Calculated properties

trigonal Ga$_2$S$_2$Sb [#147]
functional: r²SCAN+D4
calculated bandgap energy: 0.1 eV

rhombohedral B$_2$O$_4$Zn [#148]
functional: HSE06 hybrid DFT
calculated bandgap energy: 7.0 eV

tetragonal K$_3$TaTe$_6$Zn$_2$ [#140]
functional: HSE06 hybrid DFT
calculated bandgap energy: 1.5 eV

orthorhombic In$_2$O$_5$Si$_2$ [#72]
functional: HSE06 hybrid DFT
calculated bandgap energy: 2.6 eV

orthorhombic CsK$_2$Se$_4$V [#62]
functional: HSE06 hybrid DFT
calculated bandgap energy: 2.1 eV

monoclinic GdO$_{12}$Sc$_3$Y$_2$ [#8]
functional: PBE0
calculated bandgap energy: 6.1 eV

triclinic Ge$_2$Li$_3$S$_8$Y$_7$ [#2]
functional: HSE06 hybrid DFT
calculated bandgap energy: 0.3 eV

KNa(HNO3)4(NO3)2 [P1], no spin
functional: r²SCAN+rVV10
calculated bandgap energy: 3.3 eV

orthorhombic AlBe$_2$CuTe$_4$ [#31]
functional: HSE06 hybrid DFT
calculated bandgap energy: 2.2 eV

Bi3TaO7 [C2221]
functional: HSE06 hybrid DFT
calculated bandgap energy: 3.4 eV

monoclinic CsGaSe$_2$ [#15]
functional: HSE06 hybrid DFT
calculated bandgap energy: 3.5 eV

ThPd5Cd2 [I4/mmm]
functional: r2SCAN meta-GGA
calculated bandgap energy: 0.0 eV